DFT results

At the DFT-r2SCAN level, CoCuSi4 [R-3m] (under biaxial strain of +4.5% in the (0001) plane) shows a N(E) within ~0.2 eV of EF of 0.281 states/eV per atom.

According to DFT-PBE, tetragonal lanthanum carbide has a N(E) within ~0.2 eV of EF of 0.347 states/eV per atom, an average Fermi velocity of 7.050 10⁵ m/s, a polycrystalline shear modulus in the Voigt-Reuss-Hill approximation of 34.24 GPa, an E_Hill of 91.34 GPa, a C11 of 129.4 GPa and a C12 of 77.88 GPa.

At the DFT-PBEsol level, ZrHf2Si2Ge [Cmmm] (at 15 gigapascals) shows a N(E) within ~0.2 eV of EF of 0.409 states/eV per atom.

According to DFT (LDA), PtNi3In4 [R3] has a N(E) within ~0.2 eV of EF of 0.419 states/eV per atom.

At the rSCAN level, HfTlAlBi2 [P-4m2] shows a N(E) within ~0.2 eV of EF of 0.620 states/eV per atom.

At the DFT (LDA) level, InGaAsBi [Pmm2] (remark: doubtful) shows a N(E) within ~0.2 eV of EF of 0.061 states/eV per atom.

According to DFT-PBE, ZnSc2PbO6 [P-6m2] (remark: doubtful) has a N(E) within ~0.2 eV of EF of 0.107 states/eV per atom.

At the DFT-PBEsol level, Ta5Al2C3 [R-3m] shows a N(E) within ~0.2 eV of EF of 0.199 states/eV per atom.

At the DFT-r2SCAN level, TiTaNbC3 [I4mm] shows a N(E) within ~0.2 eV of EF of 0.321 states/eV per atom.

According to DFT-PBE, Ta2Nb2AsBi3 [C2] (under biaxial strain of +1% in the (001) plane) has a N(E) within ~0.2 eV of EF of 0.280 states/eV per atom.

According to DFT-PBE, HfMoN2 [Imm2] (-1% uniaxial strain along [100]) has a N(E) within ~0.2 eV of EF of 0.364 states/eV per atom, a strain energy of 1.500 meV per atom and a longitudinal stress in uniaxial tension (+) or compression (−) of -4.044 GPa.

At the DFT-PBEsol level, AgCu2Al3 [Fmm2] (under biaxial strain of +0.8% in the (001) plane) shows a N(E) within ~0.2 eV of EF of 0.305 states/eV per atom, a strain energy of 0.964 meV per atom and an average in-plane stress (tensile positive) of 1.324 GPa.